- La8Ga7AlO24 (space group P-1): HSE06 hybrid DFT net magnetization 0.00 μ_B/atom
- Al4Sc2Ba6O15 (space group Cc): r2SCAN meta-GGA net magnetization 0.00 μ_B/atom
- Hg4TeSeS2 (space group I-42m): r2SCAN+rVV10 net magnetization 0.00 μ_B/atom
- ReP3 (space group Pnma): r2SCAN meta-GGA net magnetization 0.00 μ_B/atom
- La2Ta2P4O24SSe (space group P1): HSE06 hybrid DFT net magnetization 0.00 μ_B/atom
- BiLu3Se2 (space group P-3m1): r2SCAN+rVV10 net magnetization 0.00 μ_B/atom
- CoO2 (space group Pnnm): r2SCAN+U net magnetization 0.33 μ_B/atom
- ZrSrO3 (space group Pnma): HSE06 hybrid DFT net magnetization 0.00 μ_B/atom
- Cd5Mg (space group P-62m): r2SCAN meta-GGA net magnetization 0.00 μ_B/atom
- PdTi2N (space group P6_3/mmc): r2SCAN meta-GGA net magnetization 0.00 μ_B/atom
- SnPd8Ca7Te8O48 (space group P-3): r2SCANh net magnetization 0.00 μ_B/atom
- Ho2TeSe2 (space group Fddd): r2SCAN+rVV10 (remark: 4f moments left out) net magnetization 0.00 μ_B/atom
- Ga7Gd24SbO48 (space group Cm): r2SCAN meta-GGA (remark: the magnetic order is undecided) net magnetization 0.00 μ_B/atom
- Zr2TlC (space group P63/mmc): r2SCAN meta-GGA net magnetization 0.00 μ_B/atom
- Hf4TiN4 (space group I4/m): r2SCAN meta-GGA (remark: the magnetic order is undecided) net magnetization 0.05 μ_B/atom
- Bi2Ca2O5 (space group P-1): HSE06 hybrid DFT net magnetization 0.00 μ_B/atom
- Ga3PdLa2 (space group Cm): r2SCAN meta-GGA net magnetization 0.00 μ_B/atom
- SnCrO2 (space group R-3m): r2SCAN meta-GGA (remark: the magnetic order is undecided) net magnetization 0.74 μ_B/atom
- Co3Ge2 (space group R-3m): r2SCAN meta-GGA net magnetization 0.00 μ_B/atom
- GaY2Si (space group Amm2): r2SCAN meta-GGA net magnetization 0.00 μ_B/atom
- Zr3Sr2O8 (space group C2/m): r2SCAN meta-GGA net magnetization 0.00 μ_B/atom
- NbTe4 (space group P4/mcc): r2SCAN+rVV10 net magnetization 0.00 μ_B/atom
- Ga3PtCa (space group I4mm): r2SCAN+rVV10 net magnetization 0.00 μ_B/atom
- InAu31S16 (space group R-3m): B3LYP net magnetization 0.00 μ_B/atom
- In3Fe (space group P4_2/mnm): DFT-LDA net magnetization 0.00 μ_B/atom
- CdTc2Ti3 (space group P4/mmm): r2SCAN meta-GGA net magnetization 0.00 μ_B/atom
- WFeP (space group Pnma): GGA-PBEsol net magnetization 0.00 μ_B/atom
- V3SiC2 (space group P63/mmc): GGA-PBEsol net magnetization 0.00 μ_B/atom
- Ni(C2H3N)2Br2·4H2O (space group P2_1/c): r2SCAN+rVV10 (remark: the magnetic order is undecided) net magnetization 0.07 μ_B/atom
- SrCu16Hg7Ge8S32 (space group Cm): r2SCANh net magnetization 0.00 μ_B/atom
- V2Tl2Rb2O7 (space group P-3m1): r2SCAN meta-GGA net magnetization 0.00 μ_B/atom
- tetragonal SiS2: HSE06 hybrid DFT net magnetization 0.00 μ_B/atom